Within HSE06 on r2SCAN geometries, an In atom (bonded to 5 O; 3.22 Å from the defect) at interstitial H (charge -1; as H on metal; nearest metals Ga at 1.7 Å, In at 2.0 Å, In at 2.4 Å, In at 3.2 Å and Ga at 3.4 Å) in low-density non-crystalline InGaZnO4 (mass density 4.75 g/cm³) (remark: such values missed their lab check, which had only other elements; a learned potential made the glass; usually not the lowest form at this charge) is found to have a ¹¹⁵In quadrupolar coupling constant C_Q of -103 MHz.